{"compound": "indium gallium zinc oxide (ZnInGaO₄)", "space_group": "R3m, No. 160", "system": "Pb(Ga)", "method": "r2SCAN", "remark": "this charge state isn't settled", "distance between Pb and its nearest neighbor O in the 0 charge state [angstrom]": 2.16, "lead displacement from the lattice site in the 0 charge state [angstrom]": 0.06}